Q: What does HSE06 hybrid DFT give for NiAsS (Pca21) (remark: doubtful: it includes the strain energy of another functional's geometry)?
A: The ΔH_f is -0.3 eV/atom.

Task: estimate the DFT (PBEsol) result for SrPtAl2 (R-3m).
Answer: DOS within ~0.2 eV of E_F 0.718 states/eV per atom, average band velocity magnitude at E_F 4.100 10⁵ m/s, isotropic shear modulus μ (Hill approximation) 36.91 GPa, E_VRH 93.28 GPa, C11 183.9 GPa and C12 54.55 GPa

Q: What does r2SCAN meta-GGA give for Zr3GaC2 (P63/mmc)?
A: The unit cell dimension a is 3.346 Å and the unit cell dimension c is 19.48 Å.

Task: estimate the rev-vdW-DF2 result for W substituting for Zr (site 2 of 2) in Hf4Zr3N8 (C2/m) (1 in 6).
Answer: DOS within ~0.4 eV of E_F 0.241 states/eV per atom